{"compound": "orthorhombic YNiGe2", "space_group": "Cmcm, #63", "system": "(131) slab", "method": "r2SCAN", "ΔE_ads of undissociated H2 at the r²SCAN level [eV]": -0.40}
{"compound": "Sc2HfTi2C4", "space_group": "C2/m", "method": "r2SCAN", "formation energy from the elements [eV atom⁻¹]": -0.83}